Computed values

Cs2Tl3I7 (space group No. 38); hybrid DFT (HSE06); theoretical min. direct gap: 1.02 eV
Nb2Mo2O11 (space group No. 12); DFT (r2SCAN); atomic volume: 16 Å³/atom
Sc2HfFe6 (space group Imma), transition: Curie; PBE force theorem, mean field; Curie temperature TC in the mean-field approximation (force theorem): 1272 K
Be2BrF3 (space group Ima2); DFT (r2SCAN); atomic volume: 17 Å³/atom
HfTiN2Cl2 (space group No. 13); r2SCAN+rVV10; E_form: -2.0 eV atom⁻¹
Co5O8 (space group No. 216); DFT (PBE); density ρ: 5.39 g/cc; energy above the convex hull of competing phases: 31 meV per atom; cohesive energy: 4.84 eV atom⁻¹; electronic DOS g(EF): 0.99 per eV per atom
CsRbNaSb (space group No. 216); a learned potential, which relaxed it where DFT didn't; relaxed volume (MLIP only): 37.05 Å³/atom; formation energy (MLIP relaxation, no DFT): -0.465 eV atom⁻¹; ML-potential energy above competing phases at the potential's own optimised structure: 39 meV per atom
CrPt6Ge (space group No. 225); DFT (PBE); atomic volume: 15 Å³/atom
BaSr(CO3)2 (space group No. 31); DFT (r2SCAN); E_form: -2.4 eV atom⁻¹
UTaB4 (space group No. 191); DFT (r2SCAN); density ρ: 12.66 g/cc; energy above the convex hull of competing phases: -99 meV per atom; cohesive energy: 7.14 eV atom⁻¹; electronic DOS g(EF): 0.36 per eV per atom
Na2AuBi (space group No. 216); DFT (r2SCAN); E_form: -0.4 eV atom⁻¹
ZrTaRu2Sb2 (space group I-42d); DFT (PBE); density ρ: 9.70 g/cc; energy above the convex hull of competing phases: 8 meV per atom; cohesive energy: 5.99 eV atom⁻¹; electronic DOS g(EF): 1.09 per eV per atom